{"compound": "two-Si-coordinated N dangling bond with extra H near the interface of Si₃N₄ and the polar faces of GaN", "system": "Si₃N₄/GaN interface #2 (N-polar, (0001̄)), 4.6 Å on the amorphous Si₃N₄ side", "method": "DFT-r2SCAN", "remark": "one site in one model; a lower structure may be missing; not checked against measurements", "E_bind(H) referenced to H interstitial 1.8 Å deep in a-Si₃N₄, EF = (EV + EC)/2 of GaN, positive for binding [eV]": 0.24, "Eb (>0 bound) vs. interstitial H at 1.8 Å in a-Si₃N₄, EF = E_CBM(GaN) [eV]": 0.24}